NaBGeO₄ [I-4] by SevenNet-0 (machine-learned potential) → energy of formation -2.07 eV/atom
CuLa₆Se₅ [C2/m] by PET-OMat-S (machine-learned potential) → energy of formation -1.66 eV/atom
SrCa8Mg4 [I4/mmm] by HSE06 hybrid DFT → energy of formation -0.01 eV/atom
MgSn2 [C2/m] by DFT (PBEsol) → energy of formation -0.09 eV/atom
RbAlO2 [I-42d] by SevenNet-l3i5 (machine-learned potential) → energy of formation -2.55 eV/atom
MoW₂ZrSe₃S₅ [Pm] by DFT-LDA (remark: doubtful: it includes the strain energy of another functional's geometry) → energy of formation -0.94 eV/atom
Ni₆Pt₂CoCu₅ [Cm] by PET-OMat-S (machine-learned potential) → energy of formation 0.02 eV/atom
HfTi5NbN7 [Imm2] by r2SCAN+SOC (remark: doubtful: it includes the strain energy of another functional's geometry) → energy of formation -1.81 eV/atom
PtCoFe₄Ni₆ [P1] by r2SCAN meta-GGA → energy of formation -0.09 eV/atom
Cs2MgBr2Cl2 [I4/mmm] by r2SCAN meta-GGA → energy of formation -2.17 eV/atom
Zr₂HfN [Cmc2₁] by r2SCAN+SOC (remark: doubtful: it includes the strain energy of another functional's geometry) → energy of formation -1.04 eV/atom
La₃Cu₄SbO₄S₂Se₂ [I4mm] by vdW-DF-cx (remark: doubtful: it includes the strain energy of another functional's geometry) → energy of formation -1.80 eV/atom